r2SCAN+rVV10 predicts that the (110) surface of Zr5Fe4Co (space group P4/mmm) (4.4 Å film) (remark: doubtful: it includes the strain energy of another functional's geometry) has a γ_surf of 1.94 J/m^2.

HSEsol+SOC predicts that the (100) face of PtIr2 (space group I4/mmm) (6.8 Å slab) has a theoretical band gap E_g of 0.00 eV.

DFT-PBEsol predicts that the (11-20) face of Al2ZnBa (space group R-3m) (6.5 Å slab) has a N(E) within ~0.2 eV of E_F of 0.640 states/eV per atom.

DFT-r2SCAN predicts that a neutral Se vacancy in PuSe (space group Pm-3m) (32-atom cell, Se-rich) has a ΔE_f of 4.26 eV.

DFT-r2SCAN gives Cd substituting for Pd (site 4 of 4) in Nb2Pd9In (space group P4/mmm) (1 in 18) a N(E) within ~0.4 eV of E_F of 0.774 states/eV per atom.

r2SCAN+D3(BJ)-ATM predicts that S substituting for I (next to 3 Mg) in Mg2VI6 (space group P-1) (1 in 24) has an energy of substitution of 1.09 eV.

DFT-r2SCAN predicts that the (010) face of SbAs2Se6 (space group C2/c) (10.4 Å slab) has a theoretical band gap E_g of 0.00 eV.

HSE03 predicts that the (100) face of MnRaSbF (space group P4/nmm) (6.7 Å slab) (remark: not the ground state; doubtful: this k-mesh is coarse for a metal) has an electron work function of 2.87 eV.

HSE12s predicts that Zr2Ti3VC6 (space group P4/mmm) has a N(E) within ~0.4 eV of E_F of 0.188 states/eV per atom.

DFT-r2SCAN gives a neutral Ga-on-P antisite (next to 2 Ga and 2 In) in In5GaP2Sb4 (space group Pmm2) (24-atom cell) an average outward displacement of the defect's nearest neighbors of 0.047 angstrom and a maximum atomic displacement in the host lattice of 0.083 angstrom.

DFT-PBEsol gives Ta_Y in tetragonal yttrium disilicide (substituted fraction x = 1/10) a N(E) within ~0.4 eV of E_F of 0.431 states/eV per atom.

HLE16 gives Bi2WO6 (bismuth tungsten oxide) (space group P42/mnm) a theoretical maximum gap around the Fermi energy of 1.912 eV and a theoretical energy separation between the highest filled and lowest empty states of 1.912 eV.